Simulation summary

When Sr2MnHfO6 (space group I4/m) is calculated with r2SCAN+U, the m*_DOS (electrons) is 2.1 m_0, the effective conduction band density of states (300 K) is 7.4e+19 cm^-3, the gap to the next-higher conduction band in the same spin channel is 0.03 eV, the valence-band hole effective mass is 1.9 m_0, the mdh* is 5.6 m_0 and the valence-band effective DOS at 300 K is 3.3e+20 cm^-3.
We ran r2SCAN+rVV10 on C9H4Ag2N2O3 (space group C2/c) and found that its theoretical smallest valence-to-conduction band separation at the same k-point is 1.75 eV.
When Li5RuO6 (space group C2/m) is calculated with DFT-r2SCAN, the site-projected magnetic moment of Ru is 0.58 Bohr magnetons.
We ran r2SCAN+rVV10 shifted to the HSE06 gap on K2BiNpS4 (space group P2/m) and found that its theoretical absorption onset energy minus bandgap is 0.19 eV, its E_onset (direct absorption, α = 10/μm) is 3.92 eV, its α_direct at λ = 589 nm is 1.3 per μm and its ideal PCE at 0.5 μm absorber thickness (direct transitions only) is 20.9 %.